Simulation summary

orthorhombic Ti₃Si in #59 | MACE-MPA-0 (machine-learned potential) | volume 15.5 Å3/atom